First-principles data

Calculations on Mn2Cu2O7 in Fdd2 with r2SCAN+U yield an average Bader volume of Cu of 9.8 Å3, an average Bader volume of Mn of 7.6 Å3 and an average Bader volume of O of 13.6 Å3.
With r2SCAN+U, we obtain for RhCoZnO4 in Imma an average Bader volume of Zn of 10.8 Å3, an average Bader volume of Co of 7.2 Å3, an average Bader volume of Rh of 11.5 Å3 and an average Bader volume of O of 10.5 Å3.
With DFT (r2SCAN), we obtain for Pt7Rh5 in P-1 an average Bader volume of Rh of 13.5 Å3 and an average Bader volume of Pt of 15.6 Å3.
With r2SCAN+rVV10, we obtain for RaHBr in P4/nmm an average Bader volume of Ra of 30.5 Å3, an average Bader volume of H of 12.6 Å3 and an average Bader volume of Br of 38.3 Å3.
Calculations on MgV2Rh3 in P4/mmm with DFT (r2SCAN) yield an average Bader volume of Mg of 5.3 Å3, an average Bader volume of V of 9.6 Å3 and an average Bader volume of Rh of 20.0 Å3.
With r2SCAN+rVV10, we obtain for HgRb6O2 in P-31m an average Bader volume of Rb of 39.1 Å3, an average Bader volume of Hg of 89.0 Å3 and an average Bader volume of O of 22.1 Å3.
With DFT (r2SCAN), we obtain for ZnAgCaSr in F-43m an average Bader volume of Sr of 20.6 Å3, an average Bader volume of Ca of 16.4 Å3, an average Bader volume of Ag of 37.3 Å3 and an average Bader volume of Zn of 34.3 Å3.
With r2SCAN+rVV10, we obtain for Ta2AuS6 in C2/m an average Bader volume of Au of 19.8 Å3, an average Bader volume of Ta of 11.8 Å3 and an average Bader volume of S of 22.6 Å3.
Calculations on C6H14N4 in C2/c with r2SCAN+rVV10 yield an average Bader volume of C of 8.6 Å3, an average Bader volume of H of 6.5 Å3 and an average Bader volume of N of 13.2 Å3.
Calculations on Ca4YO10B3 in Cm with DFT (r2SCAN) yield an average Bader volume of Ca of 11.8 Å3, an average Bader volume of Y of 12.8 Å3, an average Bader volume of B of 1.6 Å3 and an average Bader volume of O of 15.8 Å3.
With r2SCAN+U, we obtain for NaCeC2O6 in Pmc2_1 an average Bader volume of Na of 8.0 Å3, an average Bader volume of Ce of 17.0 Å3, an average Bader volume of C of 3.3 Å3 and an average Bader volume of O of 14.3 Å3.
With DFT (r2SCAN), we obtain for PtMoTiHf in F-43m an average Bader volume of Hf of 12.9 Å3, an average Bader volume of Ti of 9.9 Å3, an average Bader volume of Mo of 19.6 Å3 and an average Bader volume of Pt of 23.9 Å3.